compound & case & method & remark & Bader effective charge of hafnium in the ground state [e] & final-state partial charge on Hf from Bader analysis, including the charge of the core hole [e] \\
\hline
a-HfO2 (6.7 OH/nm²) & surface Hf atom (bonded to 6 O, and to N of the adsorbate; 3.2 Å below the adsorbate-free surface's top heavy atom) beside intact adsorbed MeNH2, coverage 0.84 × 10¹⁴ cm⁻² & r2SCAN on r2SCAN+rVV10 geometries & one small patch, and a learned potential made the glass & 2.62 & 2.76 \\